Calculated properties

Task: estimate the r²SCAN result for Rh in Fm-3m, no. 225 (stretched along [110], otherwise unconstrained).
Answer: bond length d of the most stretched Rh–Rh pair at a tensile strain of 10% 2.956 Å, bond length d of the most stretched Rh–Rh pair at a tensile strain of 11.2% 2.989 Å and bond length d of the most stretched Rh–Rh pair at a tensile strain of 12.5% 3.023 Å